Simulation summary

HISS run on Au3SnSb2 (I4/mmm), neutral vacant Au site (Va_Au) (next to 2 Sb and 4 Sn), 30 atoms/cell finished: density of states within about 0.4 eV of the Fermi level = 0.411 states/eV per atom
HSE06 run on Nb5B2As (Fmmm), neutral B interstitial, 32-atom cell finished: density of states within about 0.4 eV of the Fermi level = 0.266 states/eV per atom
HISS run on Nb6WRh (Pm-3), Mo atom occupying a W lattice site (Mo_W), site fraction 1/4 finished: density of states within about 0.4 eV of the Fermi level = 0.682 states/eV per atom
LDA run on TiMo3Se3Te5 (P1), Sb substituting for Se (next to 1 Mo and 2 Ti), 1 in 6 finished: density of states within about 0.4 eV of the Fermi level = 0.539 states/eV per atom
vdW-DF2 run on Sr5InGa5 (P-6m2) finished: density of states within about 0.4 eV of the Fermi level = 0.565 states/eV per atom
r²SCAN run on Ni2Al5 (C2/c) finished: density of states within about 0.4 eV of the Fermi level = 0.280 states/eV per atom
r²SCAN run on Sr2Rh4BiSb3 (C222), neutral vacant Sr site (Va_Sr), 30 atoms/cell finished: density of states within about 0.4 eV of the Fermi level = 0.666 states/eV per atom
r²SCAN run on La4AgPdNi6As8 (I-42m) (remark: doubtful: the average over energy may be far from the value at the Fermi level itself, and can even change the other way) finished: density of states within about 0.4 eV of the Fermi level = 0.450 states/eV per atom